DFT results

Q: What does PBEsol ΔSCF on r2SCAN+rVV10 geometries give for a C atom (bonded to 3 H and C; one of 2 alike) of intact adsorbed 3-hexyne on Ru(0001), with a full layer of H in fcc hollows (coverage 0.99 per nm²) (remark: its lab check passed, but had no case like this; at best metastable, as a reacted form is lower; a bond of the surface opens)?
A: The Fermi-referenced C 1s XPS binding energy calibrated to a single measured peak is 284.59 eV.

Task: estimate the RPBE ΔSCF on r2SCAN+rVV10 geometries result for a C atom (bonded to H and 2 C, and to 2 W of the surface; C-C 1.49 to 1.50 Å, C-surface W 2.23 to 2.48 Å; one of 2 alike) of intact adsorbed RuCp2 on clean (110) surface of tungsten (coverage 0.88 per nm²) (remark: its lab check passed, but had no case like this; partly dissociated, with a bond stretched by over 18%).
Answer: Fermi-referenced C 1s XPS binding energy calibrated to a single measured peak 284.32 eV

Task: estimate the PBEsol ΔSCF on r2SCAN+rVV10 geometries result for a C atom (bonded to 3 H and C; 1.6 Å above the adsorbate-free surface's top heavy atom; one of 2 alike) of intact adsorbed GaEt3 on α-cristobalite SiO2(101) with 4.9 single silanols per nm² (coverage 0.61 per nm²) (remark: its lab check passed, but had no case like this).
Answer: E$_B$(C 1s) (adsorbate-free surface E$_{vac}$ = 0, calibrated to one experimental line) 289.37 eV

Task: estimate the r2SCAN ΔSCF on r2SCAN+rVV10 geometries result for a C atom (in a molecule with no bond to the surface; bonded to H and 2 O) of intact adsorbed HCOOH on Si(100)-(2×1) with every dimer capped by one OH and one H, the OH groups aligned on one side of the row (coverage 0.85 per nm²) (remark: at best metastable, as a reacted form is lower; less sure, as electrons probably drifted into a level that the hole pulls down; a charge-transfer final state, so the main line may lie higher).
Answer: E$_B$(C 1s) (adsorbate-free surface E$_{vac}$ = 0, calibrated to one experimental line) 292.78 eV

Task: estimate the r2SCAN ΔSCF on r2SCAN+rVV10 geometries result for a C atom (bonded to O and Co, and to 3 Mo of the surface; one of 2 alike) of intact adsorbed CoCp(CO)2 on clean (110) surface of molybdenum (coverage 0.89 per nm²) (remark: its lab check passed, but had no case like this).
Answer: Fermi-referenced C 1s XPS binding energy calibrated to a single measured peak 284.61 eV

Task: estimate the r2SCAN ΔSCF on r2SCAN+rVV10 geometries result for a C atom (bonded to 2 H, C and Ga; one of 3 alike) of intact adsorbed GaEt3 on Ir(111), with a quarter layer of O in fcc hollows (2×2) (coverage 0.98 per nm²) (remark: its lab check passed, but had no case like this; at best metastable, as a reacted form is lower).
Answer: Fermi-referenced C 1s XPS binding energy calibrated to a single measured peak 282.78 eV

Task: estimate the HSE06 ΔSCF on r2SCAN+rVV10 geometries result for a C atom (bonded to 3 H and C) of intact adsorbed BuSH on OH-terminated amorphous HfO$_2$ (6.7 OH nm⁻²) (coverage 0.84 per nm²) (remark: its lab check passed, but had no case like this; one small patch, and a learned potential made the glass).
Answer: E$_B$(C 1s) (adsorbate-free surface E$_{vac}$ = 0, calibrated to one experimental line) 289.68 eV

Q: What does HSE06 ΔSCF on r2SCAN+rVV10 geometries give for a C atom (bonded to 3 H and C; 2.7 Å above the adsorbate-free surface's top heavy atom) of intact adsorbed Ru(EtCp)2 on pristine (0001) facet of α-phase Al$_2$O$_3$ (coverage 0.73 per nm²) (remark: its lab check passed, but had no case like this)?
A: The E$_B$(C 1s) (adsorbate-free surface E$_{vac}$ = 0, calibrated to one experimental line) is 290.70 eV.

Task: estimate the HSE06 ΔSCF on r2SCAN+rVV10 geometries result for a C atom (in C2H6Al; bonded to 3 H and Al; one of 2 alike) of the adsorbed product of the step N-H* + AlMe3 → N-AlMe2* + CH4 on β-Si$_3$N$_4$(0001) (6.0 NH$_2$/nm², 6.0 NH/nm²) (coverage 0.67 per nm²) (remark: its lab check passed, but had no case like this; the product may have lower forms).
Answer: E$_B$(C 1s) (adsorbate-free surface E$_{vac}$ = 0, calibrated to one experimental line) 286.86 eV